Simulation summary

compound	symmetry	case	method	remark	result
La3NiSi3	Imm2	(010) surface, 6.5 Å film	DFT-r2SCAN	-	average nearest-neighbor distance ⟨dNN⟩ 2.662 Å; height difference between the highest and lowest nuclei in the film 4.475 Å; min. internuclear distance 2.281 Å
NiSnSb	R-3m	-	DFT-PBEsol	-	formation energy -0.15 eV atom⁻¹
1T-TaTe2	P-3m1	sheet, 4 layers	LDA (VWN)	-	electronic DOS in a window of about ±0.2 eV centered on the Fermi energy 0.631 states/eV per atom
delafossite CuGaO2	R-3m	Au substituting for Ga, 14.3% Au	PBEsol+SOC	-	total magnetic moment per cell 1.954 μ_B; largest atomic spin magnetic moment 0.757 μ_B; largest magnitude of the atomic orbital moment μL 0.267 μ_B
Co5Pd3	P3m1	(11-20) surface, 5.2 Å film	DFT-HSE06	doubtful: it includes the strain energy of another functional's geometry	γ_surf 1.60 J m⁻²
Ti2ZrMoSe8	C2/m	sheet, 1 layer	DFT-HSE06	-	magnetic moment 0.18 Bohr magnetons per atom
Mg2WPd9	P4/mmm	neutral W_Mg, relative to the pure elements, supercell of 48 atoms	PET-OMAD-S (machine-learned potential)	-	energy of formation 1.13 eV
VOs	Pm-3m	neutral V vacancy, 32-atom cell	DFT-PBEsol	-	electronic DOS in a window of about ±0.4 eV centered on the Fermi energy 1.068 states/eV per atom
VZn3Pt5	Imm2	-	r2SCAN+rVV10	doubtful: the cells may be in different spin or electronic states, so their differences needn't come from the stated change	formation energy -0.44 eV atom⁻¹
Hg2SiS4	I-4	Bi_Hg (site 2 of 2), substituted fraction x = 1/10	r2SCAN+D4	-	ΔE_sub 1.52 eV
Ag4CuPd5	Amm2	-	SevenNet-0 (machine-learned potential)	-	cell volume per atom 16.0 Å³ per atom
Ca2ZrPd9	P4/mmm	neutral Pd_i, relative to the pure elements, supercell of 24 atoms	DFT-PBEsol	-	energy of formation 2.34 eV
Sr3Au9Ag2	C2/m	neutral B interstitial, 28-atom cell	DFT-PBEsol	-	electronic DOS in a window of about ±0.4 eV centered on the Fermi energy 0.330 states/eV per atom
Ca2ScSbO6	P2_1/c	Bi_Sb, substituted fraction x = 1/4	DFT-HSE06	doubtful: it includes the strain energy of another functional's geometry	ΔE_sub 3.05 eV
YZn2Al2	I4/mmm	neutral Ne_i, 25-atom supercell	BLYP	-	electronic DOS in a window of about ±0.4 eV centered on the Fermi energy 0.282 states/eV per atom
ordered NbGa1.5Al1.5	P-4m2	neutral Ga_Al (next to 4 Al, 4 Ga and 4 Nb), relative to the pure elements, supercell of 32 atoms	DFT-r2SCAN	-	energy of formation 0.30 eV